Simulation summary

Task: estimate the GGA-PBE result for TiV2NbO8 (space group Cmmm) (ε_[100] = -0.5%, uniaxial).
Answer: length of lattice vector a 6.546 Å, unit-cell edge length b 6.613 Å, c-axis lattice parameter 5.945 Å, mass per unit volume 4.783 g cm⁻³, average nearest-neighbor distance ⟨dNN⟩ 1.961 Å and minimum first-shell distance around O 1.926 Å